Calculated properties

With PBE, we obtain for PbAl2HfO6 [R32] an E_f of -2.54 eV per atom. With PBEsol, we obtain for CdGa4As4S [R3m] a volume per atom of 23.1 Å³ per atom. Calculations on HfZr2TiO8 [Cmm2] (+2.4% (001) biaxial strain) with PBE0 yield a calculated smallest valence-to-conduction band gap at the same k-point of 4.928 eV. Calculations on MgCd4S4Se [I-4m2] with LDA yield a volume per atom of 23.9 Å³ per atom.